{"compound": "MgScAl6", "space_group": "P4/mmm", "method": "PBEsol", "V/N [Å³/atom]": 17.2}
{"compound": "Ge5Si2", "space_group": "R3m", "method": "SevenNet-l3i5 (machine-learned potential)", "V/N [Å³/atom]": 22.7}
{"compound": "A15 Nb3Au", "method": "PBEsol", "bulk modulus B [GPa]": 201}
{"compound": "copper(II) tantalate", "space_group": "Cmmm, no. 65", "method": "r²SCAN", "E_f [eV per atom]": -2.53}
{"compound": "Mn5Co6Ge", "space_group": "Immm, no. 71", "system": "under uniaxial strain of -2% in the [001] direction", "method": "PBEsol", "net magnetization [Bohr magnetons per atom]": 1.74}
{"compound": "Ca3PtPd8", "space_group": "R-3m, no. 166", "method": "PET-OMAD-S (machine-learned potential)", "remark": "without LO-TO splitting", "highest optical phonon frequency at Γ [cm⁻¹]": 272}
{"compound": "Mg2GeO4", "space_group": "P-3m1", "method": "SevenNet-l3i5+D3(BJ) (machine-learned potential)", "lowest Γ-point phonon frequency excluding acoustic modes (imaginary reported as negative) [cm⁻¹]": 114.8}
{"compound": "ordered Cu2Si0.5Ge0.5Te3", "space_group": "Cm, no. 8", "system": "(100) plane strained biaxially by -2.4%", "method": "r²SCAN", "longest Ge–neighbour distance in the first coordination sphere [Å]": 2.745, "strain along the (100) plane normal [%]": 1.626}
{"compound": "Ge3Si7", "space_group": "Cm", "system": "on the lattice of Sn3Si7", "method": "HSE06", "theoretical band gap E_g [eV]": 1.22, "experiment": "Si0.70Ge0.30 (alloy, amorphous): optical gap 1.5 eV (film, hydrogenated (a-Si1-xGex:H))"}
{"compound": "Zr3Pd", "space_group": "Pm-3n", "method": "SevenNet-0 (machine-learned potential)", "speed of sound (longitudinal, polycrystalline) [km s⁻¹]": 4.244, "transverse sound velocity v_t of the polycrystalline aggregate [km s⁻¹]": 1.401, "Debye temperature from elastic wave velocities [K]": 173.4}
{"compound": "FeCuSn", "space_group": "Cmcm, no. 63", "method": "r²SCAN", "V/N [Å³/atom]": 15.2}
{"compound": "AuCu2Sn4", "space_group": "C2/m, no. 12", "method": "HSE06", "E_f [eV per atom]": -0.02}